Computed values

compound & space group & case & functional & remark & result \\
\hline
C6Br6 & P21/c & +1.5% biaxial strain in the (100) plane & rVV10 & - & volume per atom 21.0 Å³/atom \\
Ga2AlN2P & P3m1, trigonal & - & TM & doubtful: the cell isn't fully relaxed & E_form -0.46 eV/atom \\
Au6InSn2 & C2/m, monoclinic & - & GGA-PBEsol & - & volume per atom 19.6 Å³/atom \\
Cd4HgS4Te & Cm, monoclinic & - & mBEEF & doubtful: it includes the strain energy of another functional's geometry & E_form -0.61 eV/atom \\
Pt2Ni2CuRu3 & I4mm, tetragonal & - & r²SCAN & - & DOS within ~0.2 eV of E_F 1.416 states/eV per atom \\
Ag2HgGeS2Se2 & Fmm2, orthorhombic & - & SevenNet-0 (machine-learned potential) & - & G_Hill 9.85 GPa; Young's modulus E in the Hill approximation 27.53 GPa; isotropic Poisson ratio (VRH) 0.398; v_L (polycrystal) 3.191 km/s; isotropic aggregate V_S 1.312 km/s; elastic-constant Debye temperature T_D 149.6 K \\
SnMnS3 & P2_1/m, monoclinic & - & mBEEF & doubtful: it includes the strain energy of another functional's geometry & E_form -0.44 eV/atom \\
Pb2Sn6Se7S & Cm & +2% biaxial strain in the (010) plane & r2SCAN+rVV10 & - & calculated bandgap energy 0.55 eV \\
SrVO2H & P4/mmm, tetragonal & - & HSE06 & - & E_form -2.31 eV/atom \\
Ni2PtAl3 & Cmmm, orthorhombic & - & r²SCAN & - & DOS within ~0.2 eV of E_F 0.380 states/eV per atom \\
MgSc2Fe & P4/mmm, tetragonal & under biaxial strain of +2% in the (001) plane, other dimensions fixed & TM & - & calculated bandgap energy 0.00 eV \\
Ga2AlB2N5 & R3m, rhombohedral & pressure: 6 GPa & LAK & - & CBM effective mass 0.44 m₀ \\
NbTaInC & P-3m1, trigonal & - & SevenNet-l3i5 (machine-learned potential) & - & G_Hill 58.93 GPa; Young's modulus E in the Hill approximation 157.7 GPa; elastic constant C11 234.2 GPa; elastic constant C12 106.8 GPa; elastic constant C13 131.1 GPa; elastic constant C33 265.4 GPa \\
methane & I-43m, cubic & pressure: 1.5 GPa & r²SCAN & doubtful & direction-averaged hole mass m_h (harmonic mean) 1.495 m₀ \\
Cd3SiS2F6 & P-3m1, trigonal & - & rev-vdW-DF2 & - & calculated minimum vertical band gap 2.816 eV \\
GdCdAsO & P4/nmm, tetragonal & -1.6% (001) biaxial strain & GGA-PBEsol & - & unit cell dimension a 4.015 Å; c-axis length 9.106 Å; mass density 8.160 g/cm³; mean nearest-neighbour distance 2.513 Å; d_min(Gd–first shell) 2.286 Å; longest Gd–X distance (X = first-shell neighbor) 2.286 Å \\
Co4CuIn5 & P4/mmm, tetragonal & - & PBEsol+DMFT & - & largest persistent d-electron local moment in the paramagnet 0.377 μ_B; maximum equal-time d-shell moment 1.400 μ_B; quasiparticle mass renormalisation 1.749 \\
Ba4PbO5 & I4/m, tetragonal & - & rSCAN & - & calculated minimum vertical band gap 2.900 eV \\
MnNi6Cd & P4/mmm & on the lattice of MnNi6Zn & GGA-PBEsol & - & calculated bandgap energy 0.00 eV \\
Pd3Cu3Au2 & Cmmm, orthorhombic & under biaxial strain of +2% in the (001) plane, other dimensions fixed & LAK & - & DOS within ~0.2 eV of E_F 0.371 states/eV per atom \\
Pb2ZnSSe2 & Cmc21 & - & GW (G₀W₀@r2SCAN) & - & calculated bandgap energy 1.70 eV \\
YAuZn2Ge & I4mm, tetragonal & constrained to the CaAuZn2Ge lattice & PBEsol+SOC & - & DOS within ~0.2 eV of E_F 0.367 states/eV per atom \\
TiSiO4 & F-43m & - & HSE06 & - & E_form -3.04 eV/atom \\
SeTe & C2/m, monoclinic & +2% (001) biaxial strain & r2SCAN+rVV10 & - & DOS within ~0.2 eV of E_F 0.303 states/eV per atom; average v_F 7.803 10⁵ m/s \\